First-principles data

At the RPBE on r2SCAN geometries level, the recoil ejection of HfF from the surface of initially bare amorphous HfO2 surface with O replaced by 2 F (10.0 per nm²) (kick away from the surface along its normal, on HfF as a whole incl. bridging ligands, 5 Hf-O, 2 Hf-F and 1 F-Hf anchoring bonds, Hf 3.97 Å below the topmost atom, 1.19 nm² cell, 0 K) (remark: not checked against measurements; a learned potential made the glass) shows an energy cost of removing a neutral HfF group with both fragment and surface held rigid of 17.64 eV.